Simulation summary

Compound	Symmetry	Case	lab value	Theory	Remark	Result
V_O near the a-HfO₂/a-InGaZnO₄ interface	-	2.7 Å from interface 1 in a-InGaZnO₄, coordinated by 1 Ga, 1 In and 1 Zn, E_F at the a-InGaZnO₄ VBM, chemical potential referenced to O₂ molecules	-	r2SCAN	one site in one model; not checked against measurements	formation energy (charge +1) 1.65 eV; formation energy (charge 0) 3.24 eV
Ir(111) with an adatom	-	reaction IrCl2(PMe3)2* → IrCl2(PMe3)2(g) at the added Ir atom (originally bonded to 3 Ir), 1.59 nm² supercell	-	RPBE//r²SCAN+rVV10	not checked against measurements; a state may be metastable	desorption energy of the etch product 1.42 eV
amorphous SiO2 with one OH group to six Si (modelled as Si36O75H6)	-	reaction Si-OH + NH3 → Si-NH2 + H2O of one molecule with one Si-OH bond, at one 1.61 Å bond picked as typical, with the attacked Si bonded to 4 O, and the leaving O to 1 H and 1 Si at an angle of 119° to the bond, with the molecule beside it, before it reacts	-	r²SCAN+rVV10	the glass is a bond-switching model	distance from the attacked Si to the leaving O 1.65 Å; distance from the attacked Si to the molecule's N 2.07 Å; distance from the molecule's N to the transferred H 1.02 Å; distance from the leaving O to the transferred H 2.56 Å
Al₇BN₈	Cm, no. 8	P_B center, atomically ordered alloy	-	r²SCAN with HSE06 band edges	a further charge may be stable	highest stable charge 2 e; lowest stable charge -2 e
cubic zinc telluride	-	Co_Zn center	-	DD-RSH-CAM	-	distance from the Co atom to its nearest neighbour, Te (charge 0) 2.65 Å; displacement of the Co atom from the lattice site (charge 0) 0.03 Å; distance from the Co atom to its nearest neighbour, Te (charge -1) 2.59 Å; displacement of the Co atom from the lattice site (charge -1) 0.12 Å
Ta grown pseudomorphically on Ir(111)	-	2 ML coverage	-	r²SCAN+rVV10	-	work function 5.52 eV; shortest distance from the first layer to substrate Ir 2.76 Å; Bader charge per atom of the first layer 0.52 e; magnitude of the top layer's Hirshfeld spin moment per atom 0.00 μB; top layer's d-band centre relative to the Fermi level 1.05 eV
Ta₂Be	I4/mcm, no. 140	-	-	RPBE + Boltzmann transport	the same calculation in r2SCAN missed its lab check; the mean free path is too short for Boltzmann transport to be reliable	phonon-limited resistivity at 373 K (along a) 51.5 μΩ cm; phonon-limited resistivity at 373 K (along c) 31.5 μΩ cm; phonon-limited resistivity at 373 K (averaged over directions) 42.5 μΩ cm
(0001) surface of graphite	-	one impact of a neutral 30 eV Ar atom, 0° off normal, aimed 0.1 Å from the center of the most open top-layer hollow, initial line of flight 1.32 and 1.36 Å from two top C atoms, T_sub = 0 K, depth w.r.t. the uppermost host atom (+ below, − above)	-	r²SCAN molecular dynamics	one trajectory, not a mean	gain in potential energy (at 1.1 fs) -0.02 eV; gain in potential energy (at 6.5 fs) 0.46 eV; gain in potential energy (at 12 fs) 3.78 eV; gain in potential energy (at 18.4 fs) 14.34 eV; gain in potential energy (at 20 fs) 16.63 eV; gain in potential energy (at 43.9 fs) 18.81 eV
reaction iPr-amd* → CH3CH(CH3)NC(CH2)NCH(CH3)CH3* + H* on Ni/Si-terminated NiSi(111)	-	iPr-amd: N,N'-diisopropylacetamidinate	-	RPBE//rev-vdW-DF2	-	activation barrier from the adsorbed reactant 1.21 eV
GaAs(110) fully covered by OH on the top Ga sites and H on the top As sites, one per site	-	reaction O-H* + HfCl4 → O-HfCl3* + HCl (first ligand exchange), 1.35 nm² supercell	-	r²SCAN+rVV10	-	Bader charge of the reacting H atom at the transition state 0.47 e; Bader charge of the reacting Hf atom at the transition state 2.54 e; Bader charge of the reacting Cl atom at the transition state -0.56 e
titanium (Ti)	P6₃/mmc, no. 194	V substituting for Ti at an ⟨a⟩-type edge dislocation on the prismatic plane, slip vector 1/3⟨11-20⟩, slip plane (1-100), dislocation line parallel to [0001], linear defect density 1 per 9.2 Å	-	RPBE on PBEsol geometries	the same calculation in r2SCAN missed its lab check in other metals	binding energy to the dislocation (positive if they attract) 0.38 eV
In₀.₂₅Ga₀.₇₅N (10-10) surface, otherwise clean	-	reaction CH3* + H* → CH4(g) (recombinative desorption) at two bonded surface atoms (Ga-CH3 and N-H), 1.39 nm² supercell	-	r²SCAN+rVV10	not checked against measurements; one random arrangement of the alloy	reaction energy (to the separated products) 1.59 eV; reaction energy (to the adsorbed products, before desorption) 1.33 eV; desorption energy of the gaseous product 0.27 eV
clean Mo(110) surface after uptake of 7.2 Cl atoms/nm²	-	removal of one surface atom as MoCl4(g), 0.84 nm² supercell	-	RPBE//r²SCAN+rVV10	not checked against measurements; an upper bound	removal energy (at the easiest site found, with any ligands taken from the surface) 6.30 eV
zincblende indium phosphide	F-43m, no. 216	Cu_In center, most stable geometry for each charge state	InP (F-43m): defect level above the valence band = 0.06 eV (for Cu, acceptor)	DD-r²SCAN	-	transition level above valence band (0/-1) 0.30 eV; pressure coefficient of the transition level's height above the valence band (0/-1) -1 meV/GPa; pressure coefficient of the transition level's depth below the conduction band (0/-1) 89 meV/GPa
the reaction cyclo[CCH2CHCHCHCHCHCH]* → CH2CCHCHCHCHCHCH* on Al-terminated θ-CuAl2(001)	-	-	-	harmonic transition-state theory on r²SCAN+rVV10//rev-vdW-DF2	the same calculation in rev-vdW-DF2 missed its lab check on barriers	log10 of the forward rate constant in s⁻¹ (200 °C) 3.0; log10 of the forward rate constant in s⁻¹ (300 °C) 4.8; log10 of the forward rate constant in s⁻¹ (400 °C) 6.1; log10 of the backward rate constant in s⁻¹ (300 °C) -3.9
layered hexagonal ZnO co-doped with 16.7 cat% Na and 16.7 cat% Al, held flat	-	zero external stress, random alloy modelled by one Zn₃₂Na₈Al₈O₄₈ SQS	-	r²SCAN+rVV10	-	effective coordination number of O 4.0; mean bond length of O 1.988 Å